DFT results

Within r2SCAN, RbCuO2 [Cmcm] is found to have a C44 of 17.8 GPa, a C55 of 7.8 GPa and a C66 of 8.4 GPa.

BaAu2Zn5 [#71] was studied in r2SCAN, where its C44 equals 15.3 GPa, its C55 equals 23.2 GPa and its C66 equals 26.6 GPa.

Fe9O10 [#2] was studied in r²SCAN+U, where its C11 equals 234 GPa, its C12 equals 117 GPa, its C13 equals 112 GPa, its C22 equals 283 GPa, its C23 equals 128 GPa and its C33 equals 261 GPa.

Within r2SCAN, Tb2Mn3Si5 [#128] is found to have a C11 of 235 GPa, a C12 of 35.5 GPa, a C13 of 48.5 GPa, a C33 of 219 GPa, a C44 of 86.9 GPa and a C66 of 94.8 GPa.

Within r²SCAN+U, Fe3Cr2Ti(PO4)6 [#1] is found to have a C11 of 198 GPa, a C12 of 124 GPa, a C13 of 92.7 GPa, a C22 of 198 GPa, a C23 of 111 GPa and a C33 of 211 GPa.

Within r²SCAN+rVV10, Ca6Se5 [#12] is found to have a C44 of 36.1 GPa, a C55 of 36.8 GPa, a C66 of 31.2 GPa, a C15 of -7.2 GPa, a C25 of 6.8 GPa and a C35 of 0.1 GPa.

Within r2SCAN, PdAg2Au9 [#123] is found to have a C11 of 166 GPa, a C12 of 134 GPa, a C13 of 137 GPa, a C33 of 168 GPa, a C44 of 38.3 GPa and a C66 of 33.6 GPa.

Within r2SCAN, Ti3Cr2Si3 [#193] is found to have a C11 of 308 GPa, a C12 of 136 GPa, a C13 of 16.4 GPa, a C33 of 377 GPa and a C44 of 84.8 GPa.

Within r2SCAN, Y4Ir3Ag [#166] is found to have a C11 of 180 GPa, a C12 of 94.8 GPa, a C13 of 87.4 GPa, a C33 of 182 GPa, a C44 of 42.9 GPa and a C14 of -5.5 GPa.

Rb2S5 [#19] was studied in r²SCAN+rVV10, where its C11 equals 28.0 GPa, its C12 equals 10.0 GPa, its C13 equals 9.8 GPa, its C22 equals 36.3 GPa, its C23 equals 9.2 GPa and its C33 equals 26.1 GPa.

CaPd4 [#87] was studied in r2SCAN, where its C11 equals 172 GPa, its C12 equals 90.3 GPa, its C13 equals 96.0 GPa, its C33 equals 157 GPa, its C44 equals 52.0 GPa and its C66 equals 46.6 GPa.

SmMn4Co8 [#139] was studied in r2SCAN, where its C11 equals 240 GPa, its C12 equals 75.0 GPa, its C13 equals 87.5 GPa, its C33 equals 171 GPa, its C44 equals 68.4 GPa and its C66 equals 48.2 GPa.

Sc3Ni8Rh [#160] was studied in r2SCAN, where its C11 equals 282 GPa, its C12 equals 117 GPa, its C13 equals 104 GPa, its C33 equals 286 GPa, its C44 equals 73.4 GPa and its C14 equals -10.7 GPa.

Within r²SCAN+U, SrLaVO4 [#107] is found to have a C11 of 296 GPa, a C12 of 73.2 GPa, a C13 of 89.6 GPa, a C33 of 284 GPa, a C44 of 70.4 GPa and a C66 of 79.4 GPa.

CuPS4 [#15] was studied in r²SCAN+rVV10, where its C11 equals 99.9 GPa, its C12 equals 8.6 GPa, its C13 equals 24.0 GPa, its C22 equals 12.6 GPa, its C23 equals 8.7 GPa and its C33 equals 19.5 GPa.

Within r2SCAN, SrMgPtGe2 [#119] is found to have a C11 of 138 GPa, a C12 of 38.3 GPa, a C13 of 53.0 GPa, a C33 of 151 GPa, a C44 of 55.5 GPa and a C66 of 38.9 GPa.

Within r²SCAN+rVV10, LaSb3Se6 [#11] is found to have a C44 of 10.8 GPa, a C55 of 6.6 GPa, a C66 of 24.6 GPa, a C15 of 3.6 GPa, a C25 of 2.0 GPa and a C35 of -4.2 GPa.

LaAuS2 [#11] was studied in r²SCAN+rVV10, where its C46 equals -0.9 GPa.

MgZr5N6 [#12] was studied in r2SCAN, where its C44 equals 173 GPa, its C55 equals 177 GPa, its C66 equals 163 GPa, its C15 equals -21.2 GPa, its C25 equals 21.6 GPa and its C35 equals -0.6 GPa.

Within r2SCAN, Sr6Ir(CN2)2N3 [#18] is found to have a C11 of 131 GPa, a C12 of 49.2 GPa, a C13 of 36.3 GPa, a C22 of 102 GPa, a C23 of 37.9 GPa and a C33 of 103 GPa.

fergusonite-type EuTaO4 was studied in r2SCAN, where its C46 equals -4.6 GPa.

Within r2SCAN, Ti3NbZn [C2/m] is found to have a C46 of 9.1 GPa.

Zr3PN6 [#36] was studied in r2SCAN, where its C11 equals 395 GPa, its C12 equals 88.4 GPa, its C13 equals 157 GPa, its C22 equals 337 GPa, its C23 equals 141 GPa and its C33 equals 386 GPa.

Within r2SCAN, Hf3Ni3PdAs4 [#6] is found to have a C11 of 204 GPa, a C12 of 101 GPa, a C13 of 97.1 GPa, a C22 of 225 GPa, a C23 of 113 GPa and a C33 of 262 GPa.